Relaxed structures from a DFT study of Sb on As's site at the perfect screw dislocation in GaAs (F-43m)

They can include metastable forms and reference structures, such as a clean host or a free molecule. Learned potentials proposed many of the starting structures, and made any amorphous part.

The defect in the dipole's cell (As287Ga288Sb, charge +2), relaxed in r2SCAN:
576
Lattice="21.2493 -19.6576 2.0034 20.655 19.6576 -2.0062 0 0 16.0337" pbc="T T T"
Ga 30.106 10.236 -0.97
As 27.773 9.472 -0.757
Ga 13.836 6.884 -0.677
As 13.843 9.336 -0.749
As 25.466 6.182 -0.566
Ga 16.154 10.173 -0.6
Ga 23.122 10.259 -0.573
As 16.154 12.629 -0.565
Ga 25.428 13.561 -0.598
As 18.509 6.121 -0.509
Ga 20.818 6.962 -0.491
As 20.809 9.419 -0.535
As 23.113 12.718 -0.512
Ga 18.462 13.472 -0.479
Ga 18.536 3.668 -0.36
As 18.441 15.927 -0.329
Ga 20.739 16.782 -0.301
Ga 40.735 0.401 0.022
As 20.666 19.233 -0.03
Ga 5.79 0.484 0.11
As 25.701 -3.653 0.389
Ga 14.117 -2.955 0.386
Ga 29.885 0.642 0.386
As 5.687 2.924 0.388
Ga 35.999 3.63 0.44
Ga 28.018 -2.811 0.473
As 33.699 2.768 0.624
Ga 8.002 3.697 0.623
As 11.849 -3.88 0.695
As 8.007 6.162 0.737
As 30.404 -6.954 0.84
Ga 11.809 -6.296 0.776
Ga 31.288 6.964 0.911
As 10.336 9.396 0.985
As 31.291 9.421 0.986
As 9.457 -6.965 1.119
Ga 10.328 6.936 1.066
Ga 32.721 -6.178 1.208
As 28.935 6.284 1.23
Ga 12.669 10.159 1.214
As 32.707 -3.702 1.301
As 12.723 2.783 1.331
Ga 28.944 3.87 1.326
Ga 26.613 10.285 1.29
As 15.016 6.085 1.371
Ga 24.301 6.998 1.446
As 17.324 9.374 1.42
As 24.295 9.456 1.416
As 26.613 12.747 1.359
Ga 14.984 13.442 1.427
Ga 7.04 -2.765 1.523
Ga 15.026 3.628 1.521
As 21.99 6.155 1.521
Ga 17.329 6.918 1.473
Ga 19.635 10.213 1.47
As 19.625 12.67 1.52
Ga 21.934 13.512 1.515
As 4.739 -3.636 1.581
Ga 35.034 -2.934 1.578
As 26.663 2.911 1.586
As 10.709 -0.567 1.661
As 19.709 2.85 1.679
Ga 22.01 3.698 1.666
As 21.901 15.967 1.676
As 34.921 -0.486 1.923
Ga 12.941 0.368 1.92
Ga 26.577 0.439 1.915
As 17.498 -0.453 2.024
As 24.317 -0.396 1.991
Ga 2.285 0.44 2.001
Ga 19.789 0.401 1.971
Ga 37.237 0.373 2.013
As 6.958 -0.33 2.094
As 20.011 -16.806 2.298
Ga 22.311 -15.952 2.31
As 22.195 -3.69 2.291
Ga 17.567 -2.906 2.28
Ga 24.495 -2.838 2.329
As 19.922 -6.984 2.449
As 15.266 -3.75 2.407
As 37.178 2.815 2.395
Ga 4.534 3.732 2.409
As 22.286 -13.497 2.452
Ga 17.633 -12.735 2.499
Ga 24.596 -12.66 2.523
Ga 19.935 -9.442 2.501
Ga 15.278 -6.205 2.546
Ga 22.23 -6.145 2.453
As 15.32 -13.568 2.599
As 17.623 -10.278 2.552
As 24.594 -10.2 2.553
As 26.911 -6.901 2.608
As 29.265 -3.623 2.61
Ga 10.609 -2.913 2.615
Ga 26.906 -9.359 2.684
As 9.174 3.014 2.724
Ga 12.967 -9.473 2.765
As 12.967 -7.024 2.777
Ga 29.242 -6.096 2.785
Ga 32.486 3.654 2.759
As 32.479 6.115 2.844
Ga 29.998 0.641 2.955
Ga 30.111 10.254 3.042
Ga 9.074 0.61 3.068
As 11.521 6.105 3.137
As 33.926 -7.051 3.204
Ga 8.287 -6.097 3.187
Ga 11.521 3.639 3.233
As 30.132 3.043 3.278
Ga 13.84 6.908 3.336
Ga 27.774 7.031 3.286
As 13.835 9.367 3.266
As 27.778 9.482 3.272
As 8.311 -3.626 3.361
Ga 31.564 -2.916 3.35
As 25.464 6.193 3.447
Ga 16.152 10.183 3.408
Ga 23.119 10.252 3.436
As 16.147 12.64 3.444
Ga 25.425 13.551 3.403
As 18.502 6.11 3.499
Ga 20.813 6.954 3.516
As 20.807 9.411 3.472
As 23.112 12.709 3.494
Ga 18.457 13.479 3.532
As 36.224 -3.76 3.565
Ga 3.544 -2.832 3.642
As 16.215 2.808 3.584
Ga 18.524 3.653 3.65
Ga 25.484 3.736 3.571
Ga 38.524 -2.909 3.692
As 23.181 2.891 3.69
As 18.43 15.935 3.683
Ga 20.729 16.788 3.712
As 27.891 -0.329 3.89
As 38.469 -0.457 3.954
As 3.389 -0.392 3.989
As 20.947 -0.423 4.001
Ga 16.258 0.369 3.97
Ga 23.218 0.441 3.977
Ga 40.757 0.402 4.002
As 20.646 19.239 3.994
As 13.932 -0.482 4.07
Ga 5.654 0.442 4.072
Ga 33.902 0.374 4.056
As 23.482 -16.769 4.292
Ga 18.831 -15.998 4.334
As 18.735 -3.725 4.297
Ga 21.033 -2.874 4.268
As 31.664 -0.564 4.302
Ga 18.759 -6.181 4.449
As 25.692 -3.634 4.393
Ga 14.074 -2.927 4.394
As 5.709 2.91 4.397
As 18.805 -13.54 4.483
As 25.762 -13.471 4.534
Ga 21.115 -12.697 4.465
As 21.107 -10.238 4.507
Ga 23.42 -9.398 4.542
As 16.452 -7.018 4.536
As 23.412 -6.938 4.48
Ga 27.995 -2.767 4.453
Ga 35.99 3.634 4.461
Ga 14.15 -12.756 4.649
Ga 16.458 -9.474 4.573
Ga 25.726 -6.096 4.57
Ga 28.075 -12.652 4.704
As 14.146 -10.305 4.72
As 28.076 -10.198 4.709
As 11.741 -3.66 4.681
As 33.685 2.786 4.654
Ga 7.996 3.835 4.683
As 30.412 -6.967 4.85
Ga 11.758 -6.145 4.777
As 7.987 6.257 4.76
Ga 30.403 -9.423 4.937
Ga 31.282 6.947 4.913
As 10.339 9.411 4.992
As 31.286 9.407 4.989
As 9.448 -6.94 5.137
Ga 10.332 6.954 5.072
Ga 32.765 -6.299 5.195
As 28.956 6.183 5.244
Ga 12.666 10.176 5.248
As 32.807 -3.882 5.27
Ga 26.599 10.298 5.3
As 12.717 2.732 5.369
Ga 28.952 3.721 5.366
As 15.012 6.066 5.377
As 17.323 9.371 5.425
As 24.289 9.452 5.427
As 26.596 12.749 5.374
Ga 14.983 13.441 5.446
Ga 7.06 -2.808 5.497
Ga 15.023 3.603 5.538
As 21.983 6.157 5.53
Ga 17.324 6.911 5.481
Ga 24.293 6.994 5.459
Ga 19.636 10.212 5.476
As 19.63 12.671 5.524
Ga 21.941 13.517 5.521
As 4.746 -3.652 5.58
Ga 35.077 -2.958 5.585
As 26.64 2.928 5.591
Ga 9.039 0.557 5.673
As 19.707 2.85 5.686
Ga 22.009 3.703 5.672
As 21.913 15.974 5.677
As 35.14 -0.508 5.932
Ga 26.723 0.485 5.869
As 17.492 -0.461 5.974
As 6.832 -0.387 6.023
As 24.424 -0.377 5.988
Ga 2.282 0.44 6.047
Ga 19.77 0.4 5.953
Ga 37.382 0.375 6.016
Ga 12.844 0.327 6.136
As 20.012 -16.808 6.303
Ga 22.311 -15.959 6.314
As 22.208 -3.679 6.306
Ga 17.556 -2.91 6.275
Ga 24.51 -2.823 6.346
As 15.258 -3.759 6.388
As 37.198 2.809 6.396
Ga 4.531 3.731 6.391
As 22.289 -13.502 6.459
Ga 17.632 -12.733 6.511
Ga 24.599 -12.662 6.532
Ga 19.937 -9.438 6.512
As 19.928 -6.979 6.462
Ga 15.274 -6.214 6.541
Ga 22.238 -6.138 6.464
As 15.319 -13.566 6.619
As 17.625 -10.275 6.565
As 24.59 -10.205 6.561
As 26.901 -6.925 6.61
As 29.225 -3.652 6.585
Ga 12.96 -9.479 6.739
Ga 26.908 -9.384 6.687
As 12.957 -7.024 6.725
As 9.168 2.87 6.656
Ga 29.221 -6.111 6.782
Ga 10.607 -3.014 6.827
Ga 32.436 3.647 6.791
As 31.645 -0.587 6.897
As 32.46 6.11 6.856
Ga 30.105 10.238 7.048
As 10.691 -0.589 7.085
As 11.506 6.099 7.138
Ga 8.266 -6.104 7.209
Ga 31.565 -3.014 7.153
Ga 11.476 3.638 7.207
As 33.917 -7.03 7.259
As 30.122 2.885 7.338
Ga 13.837 6.882 7.339
Ga 27.769 7.03 7.257
As 13.844 9.334 7.265
As 27.772 9.476 7.263
As 8.268 -3.646 7.402
Ga 16.155 10.173 7.416
Ga 23.122 10.26 7.445
Ga 25.427 13.562 7.421
As 18.508 6.122 7.51
As 25.464 6.185 7.453
Ga 20.817 6.963 7.528
As 20.809 9.42 7.483
As 16.154 12.63 7.451
As 23.113 12.719 7.506
Ga 18.462 13.471 7.538
As 36.22 -3.763 7.599
Ga 3.561 -2.825 7.644
As 16.238 2.814 7.601
Ga 25.483 3.728 7.606
Ga 38.518 -2.912 7.713
As 23.176 2.89 7.695
Ga 18.535 3.669 7.658
As 18.442 15.926 7.688
Ga 20.74 16.782 7.715
Ga 33.805 0.329 7.853
Ga 23.223 0.438 7.949
As 38.461 -0.463 8.012
As 3.491 -0.38 8.002
As 20.929 -0.418 7.994
As 27.775 -0.389 7.956
Ga 16.42 0.378 7.975
Ga 40.738 0.401 8.036
As 20.67 19.232 7.982
As 14.181 -0.504 8.058
Ga 5.792 0.484 8.126
As 23.476 -16.766 8.305
Ga 18.839 -15.99 8.342
As 18.72 -3.719 8.303
Ga 21.021 -2.869 8.272
Ga 29.98 0.568 8.288
As 25.698 -3.654 8.404
Ga 14.117 -2.955 8.404
As 5.688 2.924 8.404
As 18.81 -13.537 8.49
As 25.765 -13.47 8.545
Ga 21.119 -12.697 8.47
As 21.109 -10.24 8.514
As 16.439 -7.013 8.545
As 23.411 -6.945 8.49
Ga 18.749 -6.177 8.456
Ga 28.012 -2.81 8.485
Ga 35.979 3.606 8.454
Ga 16.446 -9.472 8.582
Ga 23.421 -9.402 8.551
Ga 25.725 -6.11 8.577
As 33.671 2.732 8.628
Ga 8.002 3.697 8.639
Ga 14.132 -12.746 8.66
Ga 28.071 -12.631 8.747
As 14.125 -10.283 8.727
As 28.077 -10.18 8.734
As 11.849 -3.88 8.713
Ga 11.809 -6.296 8.794
As 8.008 6.163 8.753
Ga 30.41 -9.413 8.949
As 30.406 -6.948 8.853
Ga 31.288 6.959 8.927
As 10.335 9.397 8.999
As 31.29 9.416 9.002
As 9.457 -6.964 9.137
Ga 10.328 6.937 9.082
Ga 32.718 -6.158 9.206
As 28.94 6.261 9.236
Ga 12.668 10.162 9.222
As 32.71 -3.676 9.288
As 12.722 2.784 9.348
Ga 28.956 3.84 9.321
Ga 26.613 10.286 9.309
As 15.015 6.087 9.389
As 17.323 9.375 9.438
As 24.294 9.456 9.434
As 26.613 12.748 9.378
Ga 14.981 13.446 9.441
Ga 7.04 -2.765 9.541
Ga 15.025 3.629 9.538
As 21.989 6.156 9.539
Ga 17.328 6.919 9.491
Ga 24.3 6.999 9.464
Ga 19.634 10.214 9.488
As 19.624 12.671 9.538
Ga 21.932 13.513 9.533
As 4.738 -3.635 9.599
Ga 35.039 -2.928 9.593
As 26.668 2.907 9.596
As 10.708 -0.567 9.678
As 19.708 2.85 9.697
Ga 22.01 3.699 9.684
As 21.899 15.968 9.694
As 34.913 -0.482 9.906
Ga 12.94 0.369 9.937
Ga 26.613 0.435 9.92
As 17.498 -0.453 10.043
As 24.343 -0.394 10.001
Ga 2.288 0.439 10.016
Ga 19.789 0.402 9.991
Ga 37.234 0.373 10.012
As 6.957 -0.329 10.112
As 20.01 -16.807 10.315
Ga 22.31 -15.953 10.327
As 22.197 -3.69 10.307
Ga 17.566 -2.906 10.297
Ga 24.498 -2.837 10.346
As 15.266 -3.751 10.425
As 37.17 2.812 10.41
Ga 4.534 3.731 10.425
As 22.285 -13.498 10.469
Ga 17.624 -12.746 10.516
Ga 24.595 -12.661 10.54
Ga 19.932 -9.446 10.517
As 19.921 -6.987 10.465
Ga 22.23 -6.146 10.469
As 15.309 -13.586 10.615
As 17.619 -10.285 10.568
As 24.593 -10.202 10.57
As 26.911 -6.905 10.624
Ga 15.277 -6.206 10.563
As 29.267 -3.632 10.618
Ga 10.608 -2.912 10.632
Ga 26.906 -9.361 10.701
As 9.173 3.015 10.741
Ga 12.966 -9.476 10.782
As 12.967 -7.026 10.794
Ga 29.241 -6.101 10.801
Ga 32.479 3.639 10.768
Ga 30.032 0.616 10.865
As 32.477 6.104 10.858
Ga 9.073 0.61 11.085
Ga 30.111 10.251 11.058
As 33.924 -7.048 11.203
Ga 8.287 -6.097 11.205
Ga 11.52 3.64 11.25
As 11.52 6.107 11.153
Ga 31.574 -2.934 11.34
As 30.132 3.011 11.277
Ga 27.78 7.017 11.293
As 13.831 9.372 11.28
As 27.781 9.472 11.285
As 8.311 -3.626 11.378
Ga 13.838 6.912 11.352
Ga 16.15 10.185 11.425
Ga 25.424 13.552 11.421
As 18.501 6.11 11.517
As 25.467 6.19 11.461
Ga 20.812 6.955 11.533
As 20.806 9.412 11.489
Ga 23.119 10.252 11.453
As 16.143 12.642 11.46
As 23.111 12.71 11.511
Ga 18.454 13.48 11.549
As 36.221 -3.756 11.582
As 16.214 2.808 11.601
Ga 25.489 3.733 11.582
Ga 38.523 -2.909 11.707
Ga 3.543 -2.832 11.66
As 23.186 2.889 11.704
Ga 18.524 3.654 11.667
As 18.426 15.937 11.7
Ga 20.726 16.789 11.73
As 27.93 -0.332 11.894
As 38.472 -0.456 11.955
As 3.387 -0.392 12.007
As 20.957 -0.423 12.015
Ga 16.257 0.369 11.987
Ga 23.234 0.438 11.987
Ga 40.759 0.401 12.012
As 20.64 19.239 12.011
As 13.931 -0.482 12.087
Ga 5.653 0.441 12.09
Ga 33.927 0.371 12.051
As 31.691 -0.578 12.2
As 23.482 -16.77 12.308
Ga 18.825 -16 12.349
As 18.736 -3.726 12.314
Ga 21.035 -2.874 12.285
As 25.696 -3.637 12.409
Ga 14.073 -2.927 12.41
As 5.709 2.909 12.415
As 18.801 -13.543 12.499
As 25.762 -13.472 12.55
Ga 21.112 -12.699 12.481
As 21.105 -10.24 12.523
As 23.411 -6.94 12.496
Ga 18.759 -6.182 12.465
Ga 28.001 -2.774 12.461
Ga 35.984 3.63 12.481
Ga 16.456 -9.477 12.589
Ga 23.419 -9.401 12.558
As 16.452 -7.021 12.552
Ga 25.725 -6.101 12.585
Ga 14.146 -12.762 12.665
Ga 28.074 -12.654 12.72
As 14.145 -10.31 12.736
As 28.075 -10.202 12.726
As 11.741 -3.661 12.698
As 33.68 2.779 12.67
Ga 7.995 3.834 12.7
Ga 11.757 -6.146 12.794
As 7.986 6.256 12.777
As 30.411 -6.973 12.867
Ga 31.284 6.942 12.928
Ga 30.401 -9.427 12.953
As 10.338 9.411 13.01
As 31.287 9.403 13.004
Ga 10.331 6.953 13.089
As 9.448 -6.942 13.154
Ga 32.77 -6.316 13.201
As 32.814 -3.905 13.267
As 28.961 6.17 13.255
Ga 12.665 10.176 13.267
Ga 26.602 10.293 13.313
As 12.716 2.733 13.386
Ga 28.956 3.706 13.377
As 15.01 6.069 13.393
As 17.321 9.371 13.441
As 24.29 9.45 13.442
As 26.597 12.745 13.388
Ga 7.059 -2.808 13.515
As 21.985 6.156 13.545
Ga 17.323 6.912 13.498
Ga 24.296 6.992 13.473
Ga 19.635 10.213 13.493
As 19.629 12.672 13.541
Ga 14.98 13.44 13.464
Ga 21.939 13.517 13.538
As 4.744 -3.652 13.598
Ga 35.076 -2.953 13.605
As 26.642 2.925 13.604
Ga 15.022 3.604 13.554
Ga 9.037 0.557 13.691
As 19.709 2.85 13.701
Ga 22.011 3.701 13.686
As 21.912 15.975 13.694
As 35.161 -0.498 13.944
Ga 26.742 0.484 13.872
As 17.494 -0.461 13.988
As 6.83 -0.387 14.041
As 24.437 -0.379 14
Ga 19.774 0.399 13.965
Ga 37.4 0.375 14.021
Ga 2.278 0.439 14.065
Ga 12.843 0.328 14.152
As 20.01 -16.81 14.317
Ga 22.309 -15.961 14.329
As 22.211 -3.679 14.322
Ga 17.557 -2.911 14.291
As 15.259 -3.76 14.405
Ga 24.515 -2.824 14.362
As 37.202 2.81 14.413
Ga 4.53 3.73 14.408
As 22.286 -13.505 14.475
Ga 17.63 -12.735 14.528
Ga 24.595 -12.667 14.549
Ga 19.936 -9.439 14.529
As 19.928 -6.98 14.479
Ga 22.239 -6.138 14.481
As 15.317 -13.569 14.637
As 17.624 -10.276 14.582
As 24.584 -10.212 14.577
As 26.887 -6.942 14.628
Ga 15.274 -6.215 14.557
As 29.208 -3.69 14.606
Ga 26.901 -9.397 14.704
As 12.957 -7.026 14.741
As 9.167 2.87 14.673
Ga 12.96 -9.481 14.755
Ga 29.205 -6.14 14.801
Ga 10.607 -3.014 14.844
Ga 32.437 3.644 14.82
Sb 31.615 -0.574 14.915
As 32.46 6.11 14.875
As 10.691 -0.589 15.102
Ga 8.266 -6.105 15.225
Ga 31.56 -3.145 15.181
Ga 11.475 3.638 15.225
As 11.505 6.099 15.156
As 33.914 -7.031 15.279
Ga 27.772 7.026 15.268
As 8.268 -3.647 15.418
As 30.107 2.919 15.384
As 36.217 -3.763 15.617
As 16.239 2.814 15.616
Ga 25.485 3.726 15.622
Ga 38.515 -2.909 15.732
Ga 3.559 -2.824 15.661
As 23.177 2.889 15.711
Ga 33.892 0.378 15.909
As 38.456 -0.461 16.034
As 3.487 -0.38 16.02
As 20.931 -0.418 16.007
As 27.739 -0.388 15.993
Ga 16.421 0.377 15.989
Ga 23.225 0.437 15.958
As 14.182 -0.505 16.074
As 23.474 -16.767 16.321
As 18.721 -3.719 16.319
Ga 21.022 -2.87 16.287
Ga 18.84 -15.989 16.357
As 18.812 -13.535 16.507
Ga 21.12 -12.696 16.487
As 21.109 -10.239 16.531
As 23.41 -6.945 16.508
Ga 18.75 -6.177 16.472
As 25.763 -13.471 16.562
Ga 16.447 -9.471 16.599
Ga 23.42 -9.402 16.568
As 16.439 -7.012 16.561
Ga 25.723 -6.11 16.594
Ga 14.133 -12.745 16.678
As 14.125 -10.281 16.744
Ga 28.07 -12.633 16.765
As 28.075 -10.184 16.752
Ga 30.408 -9.417 16.969
